DFT results

With MACE-MPA-0 (machine-learned potential), we obtain for BaLaCuO4 in I4mm (+3% equibiaxial strain in (001), other strain components zero) (remark: without LO-TO splitting) a top optical phonon of 437 cm⁻¹.